According to DFT (PBEsol), Cd1 Pb3 S5 Sn1 in R3m, no. 160 (uniaxially strained by -1% along [0001]) has a mean atomic volume of 23.9 Å³ per atom.